Simulation summary

r2SCAN+rVV10 gives P42/nmc-phase ZrO2 with 3.12% O-site vacancies left uncompensated (sharing the in-plane lattice of the polar phase's (111) film at 0% biaxial strain, in the orientation where its own energy is lowest, Zr32O62 computational cell) (remark: not checked against measurements) a theoretical energy gap (counting any defect levels) of 1.31 eV. HSE06 on r2SCAN+rVV10 geometries gives orthorhombic antipolar Hf0.5Zr0.5O2 (space group No. 61, Pbca) containing aluminum on 6.25% of its cation sites and charge-balancing oxygen vacancies on 1.56% of its O sites (in-plane lattice fixed to the polar phase's (111) plane at +1% biaxial strain, most stable orientation of this phase, one Hf15Zr15Al2O63 special quasirandom structure) (remark: not checked against measurements) a theoretical energy gap (counting any defect levels) of 5.39 eV. HSE06 on r2SCAN+rVV10 geometries predicts that monoclinic (P21/c) HfO2 with Sc on 6.25% of the cation sites and compensating vacancies on 1.56% of the O sites (clamped to the polar phase's (001) plane at -2% biaxial strain, in its own lowest orientation, one quasi-random Hf30Sc2O63 cell) (remark: not checked against measurements) has a theoretical energy gap (counting any defect levels) of 5.27 eV. optB86b-vdW predicts that a 5-layer-thick MoS2 film stacked AbA-BcB-AbA-CaC-AbA (bottom-up stacking notation, uppercase anions) (remark: not checked against measurements) has a theoretical energy gap of 0.96 eV. LDA gives antipolar orthorhombic (Pbca) ZrO2 with Y on 6.25% of the cation sites and compensating vacancies on 1.56% of the O sites, with the dopants filling adjacent cation planes in turn, normal to the polar phase's c axis (stress-free, Zr30Y2O63 cell) (remark: not checked against measurements) a theoretical energy gap (counting any defect levels) of 3.38 eV. PBEsol gives the non-polar Pbcn phase of HfO2 with 6.25% of the cations replaced by Ce (in-plane lattice fixed to the polar phase's (001) plane at 0% biaxial strain, most stable orientation of this phase, one Hf30Ce2O64 special quasirandom structure) (remark: not checked against measurements) a theoretical energy gap (counting any defect levels) of 2.21 eV. HSE06 on r2SCAN+rVV10 geometries gives orthorhombic antipolar ZrO2 (space group No. 61, Pbca) containing beryllium on 3.12% of its cation sites and charge-balancing oxygen vacancies on 1.56% of its O sites (fully relaxed Zr31BeO63 supercell, one special quasi-random structure) (remark: not checked against measurements) a theoretical energy gap (counting any defect levels) of 5.34 eV. HSE06 on r2SCAN+rVV10 geometries predicts that polar orthorhombic (Pca21) ZrO2 with Ca on 9.38% of the cation sites and compensating vacancies on 4.69% of the O sites (stress-free, one quasi-random Zr29Ca3O61 cell, lowest unconstrained path found for polarization reversal in 32 formula units) (remark: the polar phase is strongly distorted) has a theoretical energy gap (at the transition state) of 5.04 eV. HSE06 on r2SCAN+rVV10 geometries predicts that polar orthorhombic (space group No. 29) Hf0.5Zr0.5O2 co-substituted with Al (3.12% of cation sites) and Ga (3.12% of cation sites) plus compensating O-site vacancies (1.56% of O sites) (zero stress, single Hf15Zr15AlGaO63 SQS, homogeneous polarization switching via Pbcm, O ions crossing the cation planes) has a theoretical energy gap (at the transition state) of 4.98 eV. HSE06 on r2SCAN+rVV10 geometries predicts that Er-doped wurtzite GaN with Er on 41.7% of cation sites (zero stress, one Ga28Er20N48 SQS supercell, best unconstrained minimum-energy path found for switching 48 f.u.) (remark: 4f levels left out) has a theoretical energy gap (at the transition state) of 2.76 eV. HSE06 on r2SCAN+rVV10 geometries gives wurtzite ZnO with Mg on 50% of the cation sites, with the dopants filling adjacent basal planes in turn (stress-free, Zn24Mg24O48 cell, lowest unconstrained path found for polarization reversal in 48 formula units) a theoretical energy gap (at the transition state) of 3.59 eV. HSE06 predicts that Y-doped wurtzite GaN with Y on 50% of cation sites (fully relaxed Ga24Y24N48 supercell, one special quasi-random structure) (remark: this method missed its lab check) has a theoretical energy gap (counting any defect levels) of 2.96 eV. HSE06 on r2SCAN+rVV10 geometries gives La-doped wurtzite AlN with La on 33.3% of cation sites ((0001) film, +2% biaxial strain, one Al32La16N48 SQS) (remark: this method missed its lab check) a theoretical energy gap (counting any defect levels) of 2.84 eV. r2SCAN+rVV10 gives the 180° (100) wall between ferroelectric domains of Pca21 orthorhombic HfO2 (with the tetragonal pattern reversed and the polar layers in register, strained across the polar axis by +3% along a and 0% along b) (remark: not checked against measurements) a theoretical energy gap (of a single domain, on the supercell's k-mesh) of 4.98 eV, a theoretical energy gap (with the walls, on the supercell's k-mesh) of 4.59 eV, a valence band edge relative to the single-domain value of 0.28 eV and a conduction band offset relative to a single domain of -0.11 eV. r2SCAN gives Sc-doped layered hexagonal GaN (41.7% of cation sites, layers held flat) (in-plane lattice fixed to that of wurtzite (0001) at +2% biaxial strain, one Ga28Sc20N48 special quasirandom structure) (remark: the same calculation in HSE06 missed its lab check) a theoretical energy gap (counting any defect levels) of 2.12 eV. DD-PBE0 on r2SCAN+rVV10 geometries gives Be-doped anatase TiO2 with 1 Be substituting for Ti and 1 oxygen vacancy per 12 formula units (minimum-energy configuration among those examined, no residual stress, sp. gr. Cm) (remark: not checked against measurements) a theoretical energy gap of 4.14 eV. HSE06 on r2SCAN+rVV10 geometries gives tetragonal (P42/nmc) HfO2:Y with Y at a cation-site fraction of 6.25% and compensating V_O at an O-site fraction of 1.56% (in-plane lattice fixed to the polar phase's (111) plane at +2% biaxial strain, most stable orientation of this phase, one Hf30Y2O63 special quasirandom structure) (remark: not checked against measurements; the tetragonal cell is distorted, and is tetragonal only on average) a theoretical energy gap (counting any defect levels) of 5.95 eV. LDA gives an antiparallel bilayer of MoSe2 on WSe2 in AbA BaB stacking (sites lettered from the bottom, anions in capitals, strained to a common lattice) (remark: not checked against measurements) a theoretical energy gap of 1.16 eV. HSE06 on r2SCAN+rVV10 geometries gives Ba-doped polar orthorhombic ZrO2 (Pca2₁) with Ba on 3.12% of cation sites and charge-compensating vacancies on 1.56% of O sites (in-plane lattice fixed to the polar phase's (111) plane at -1% biaxial strain, most stable orientation of this phase, one Zr31BaO63 special quasirandom structure) (remark: not checked against measurements) a theoretical energy gap (counting any defect levels) of 5.28 eV. HSE06 gives tetragonal (P42/nmc) ZrO2:Tm with Tm at a cation-site fraction of 18.8% and compensating V_O at an O-site fraction of 4.69% (fully relaxed Zr26Tm6O61 supercell, one special quasi-random structure) (remark: not checked against measurements; the tetragonal cell is distorted, and is tetragonal only on average; nearer to cubic than to tetragonal; 4f levels left out) a theoretical energy gap (counting any defect levels) of 5.44 eV. HSE06 gives tetragonal (P42/nmc) Hf0.25Zr0.75O2:Sc with Sc at a cation-site fraction of 6.25% and compensating V_O at an O-site fraction of 1.56% (fully relaxed Zr23Hf7Sc2O63 supercell, one special quasi-random structure) (remark: not checked against measurements) a theoretical energy gap (counting any defect levels) of 5.69 eV. HSE06 on r2SCAN+rVV10 geometries gives polar orthorhombic (Pca21) ZrO2 with Ca on 3.12% of the cation sites and Mo on 3.12% of the cation sites (fully relaxed Zr30CaMoO64 supercell, one special quasi-random structure) (remark: not checked against measurements) a theoretical energy gap (counting any defect levels) of 3.13 eV. DD-PBE0 on r2SCAN+rVV10 geometries gives BaSnO3 perovskite ((110) film at 0% biaxial strain, space group Pm-3m) (remark: not checked against measurements) a theoretical energy gap of 2.90 eV. HSE06 on r2SCAN+rVV10 geometries predicts that monoclinic (P21/c) Hf0.5Zr0.5O2 with Sn on 18.8% of the cation sites (stress-free, one quasi-random Hf13Zr13Sn6O64 cell) (remark: not checked against measurements) has a theoretical energy gap (counting any defect levels) of 4.97 eV.